First-principles data

A (100)-oriented surface of tetragonal NiCo2Si6 in I4/mmm, tetragonal (7.5 Å film) was studied in DFT (LDA) (remark: doubtful: the cell's symmetry or starting geometry may have kept it from a lower structure), where its work function Φ equals 5.20 eV.
A (111)-oriented surface of fcc copper (10.3 Å film) was studied in DFT (PBEsol), where its work function Φ equals 4.92 eV. Experiment gives it a work function of 4.86 eV (single crystal, (111) face, photoelectric).
The (010) surface of NbW in Cmmm (20.5 Å film) was studied in PBEsol+SOC, where its work function Φ equals 4.67 eV.
Within WC, a (110)-oriented surface of cubic Li2LuMg in Fm-3m, cubic (10.0 Å film) is found to have a work function Φ of 2.75 eV.
Within DFT (r2SCAN), a nanosheet of monoclinic WNbTe4 in Cm, monoclinic (3 layers) is found to have a work function Φ of 5.05 eV.
A (10-10)-oriented surface of rhombohedral NbHfC2 in R-3m, rhombohedral (5.5 Å film) was studied in DFT (r2SCAN), where its work function Φ equals 4.02 eV.
A (11-20)-oriented surface of WC-type niobium nitride in P-6m2, hexagonal (8.8 Å film) was studied in DFT (PBEsol), where its work function Φ equals 3.77 eV. As measured, NbN (phase not stated) has a work function of 3.92 eV.
Within AM05, a (0001)-oriented surface of dhcp lanthanum in P6_3/mmc, hexagonal (15.2 Å film) is found to have a work function Φ of 2.29 eV. Experiment gives La (A3 (hexagonal), P63/mmc) a work function of 3.3 eV (thermionic emission).
The (100) surface of CoNiAl2 in I4/mmm (6.1 Å film) was studied in DFT (PBE), where its work function Φ equals 4.82 eV.
Within PW91, a (110)-oriented surface of orthorhombic InTl in Imma, orthorhombic (8.4 Å film) is found to have a work function Φ of 3.60 eV.
The (10-10) surface of Sc2Al in P63/mmc (4.2 Å film) was studied in DFT (LDA), where its work function Φ equals 3.04 eV.
A film, in (010) orientation, of ordered Hf0.5Ti0.5Si (about 10 Å thick (on the ordered crystal's own axes), with Nb for the outermost Hf) was studied in DFT (PBE), where its work function Φ equals 4.09 eV.
A (0001) film of ScCd3 (about 10 Å thick) was studied in DFT (r2SCAN), where its work function Φ equals 3.97 eV.
A (101)-oriented surface of tetragonal Ru5NbTi4 in P4/m, tetragonal (11.2 Å film) was studied in DFT (LDA), where its work function Φ equals 3.61 eV.
A (100)-oriented surface of orthorhombic NiTiSi2 in Pmmn, orthorhombic (9.6 Å film) was studied in DFT (LDA), where its work function Φ equals 4.78 eV.
A (110)-oriented surface of orthorhombic Zn2NiPt in Pmmm, orthorhombic (10.7 Å film) was studied in DFT (r2SCAN), where its work function Φ equals 4.94 eV.